Computed values

Crystal & Symmetry & Theory & Result \\
\hline
AlB2-type titanium diboride & P6/mmm, #191 & GGA-PBE & total magnetic moment per atom 0.00 μB per atom \\
orthorhombic K$_2$TiS$_3$ & Cmcm, #63 & r²SCAN & total magnetic moment per atom 0.00 μB per atom \\
CdCl2-type cadmium bromide & R-3m, #166 & r²SCAN+D4 & electron density-of-states effective mass 0.30 m_e; minimum CB to CB+1 separation ΔE$_{min}$ around the CBM 2.44 eV; m*$_e$ along the lightest axis 0.30 m_e; m*$_e$ along the heaviest axis 0.33 m_e; energy separation to the next conduction band at the CBM 2.53 eV; density of states effective mass of holes m$_{dh}$ 9.74 m_e \\
rhombohedral MgWC$_2$ & R-3m, #166 & r²SCAN & E$_f$ 0.24 eV atom⁻¹ \\